MgAu₆Zn₈ (space group R3̄); r2SCAN; ⟨V_Bader⟩(Mg) 5.9 Å3; ⟨V_Bader⟩(Au) 23.7 Å3; ⟨V_Bader⟩(Zn) 14.2 Å3
Ti2NiPd (space group Pmm2); r2SCAN; ⟨V_Bader⟩(Ti) 10.5 Å3; ⟨V_Bader⟩(Ni) 16.9 Å3; ⟨V_Bader⟩(Pd) 19.8 Å3
ordered CaNi₂Sn₀.₅Si₀.₅ (space group P3̄m1); r2SCAN; ⟨V_Bader⟩(Ca) 14.6 Å3; ⟨V_Bader⟩(Ni) 17.8 Å3; ⟨V_Bader⟩(Sn) 24.2 Å3; ⟨V_Bader⟩(Si) 21.8 Å3
Y₄Ni₃Al (space group Pmm2); r2SCAN; ⟨V_Bader⟩(Y) 17.5 Å3; ⟨V_Bader⟩(Ni) 25.0 Å3; ⟨V_Bader⟩(Al) 24.9 Å3
NiAgSb₆ (space group C2/m); r2SCAN+rVV10; ⟨V_Bader⟩(Ni) 14.4 Å3; ⟨V_Bader⟩(Ag) 20.8 Å3; ⟨V_Bader⟩(Sb) 29.0 Å3
cubic perovskite SrNiO₃; r2SCAN+U; ⟨V_Bader⟩(Sr) 15.0 Å3; ⟨V_Bader⟩(Ni) 7.0 Å3; ⟨V_Bader⟩(O) 11.5 Å3
URhSb (space group F4̄3m); r2SCAN; ⟨V_Bader⟩(U) 22.0 Å3; ⟨V_Bader⟩(Rh) 21.0 Å3; ⟨V_Bader⟩(Sb) 27.8 Å3
Ta2Mn4Al3C3 (space group C2/c); r2SCAN; ⟨V_Bader⟩(Ta) 14.5 Å3; ⟨V_Bader⟩(Mn) 12.3 Å3; ⟨V_Bader⟩(Al) 11.7 Å3; ⟨V_Bader⟩(C) 9.8 Å3